Simulation summary

tetragonal Be2CoFe in I4/mmm
functional: DFT (r2SCAN)
ΔE_f: -0.10 eV per atom

orthorhombic PbTlF3(001) slab in Pnma
functional: r2SCAN+rVV10
VBM depth below vacuum: 5.26 eV

CsBaBi in P4/nmm
functional: DFT (r2SCAN)
average volume per atom: 55.7 A^3/atom

tetragonal BiPb2In(100) slab in P4/mmm
functional: r2SCAN+rVV10
specific surface energy: 0.48 J/m2

beta-cristobalite SiO2 in I-42d, temperature: 300, mass of: Si, mass: 72.6
functional: Boltzmann equation in r2SCAN, with Si's mass set to 72.6
average lattice thermal conductivity at 300 K (BTE, r2SCAN) with the atomic mass of one element changed: 9.53 W/m·K
lattice thermal conductivity along the most conductive direction at 300 K (BTE, r2SCAN, atomic mass of one element changed): 10.12 W/m·K
lattice thermal conductivity along the least conductive direction at 300 K (BTE, r2SCAN, one element's atomic mass modified): 8.34 W/m·K
r2SCAN-BTE phonon thermal conductivity anisotropy factor (highest/lowest direction) at 300 K after changing the atomic mass of one element: 1.21
r2SCAN BTE isotope-pure κ_ph at T = 300 K, averaged over directions, with one element assigned a different mass: 9.55 W/m·K
average frequency-normalised phonon broadening at 300 K from Boltzmann transport in r2SCAN with a modified mass for one element: 2.86 %

rhombohedral Mn6TeO12 in R-3
functional: DFT (r2SCAN)
highest magnetic moment on any atom: 3.22 Bohr magnetons
μ_0M_s: 0.00 T
min(E_non-FM) − E_FM: -26 meV per magnetic atom

orthorhombic ZnLi2Te2(010) slab in Fdd2
functional: r2SCAN+rVV10
VBM depth below vacuum: 5.81 eV

tetragonal CdCa3O4 in I4/mmm
functional: DFT (r2SCAN)
electronic part of the relative permittivity at the r²SCAN level: 3.99